Formula & Space group & Functional & Computed maximum gap around the Fermi energy [eV] & Computed energy of the lowest unoccupied state relative to the highest occupied state [eV] \\
\hline
orthorhombic K$_2$CuP & Cmcm & DD-RSH-CAM & 2.518 & 2.518 \\